First-principles data

MACE-MPA-0 (machine-learned potential) run on In₂MgRh₃ [P3̄m1] (remark: without LO-TO splitting) finished: highest zone-center phonon frequency = 250 cm⁻¹
HSE06 run on ordered Cd₀.₆Zn₀.₄Se₀.₆S₀.₂Te₀.₂ [Cm], -1% strain applied along the [010] axis finished: volume = 26.7 Å³ per atom
MACE-MPA-0 (machine-learned potential) run on HfP₂Sc₂ [Immm] finished: bulk modulus = 80 GPa
r²SCAN-L run on C₂NZr₃ [I4/mmm] finished: formation energy = -1.35 eV per atom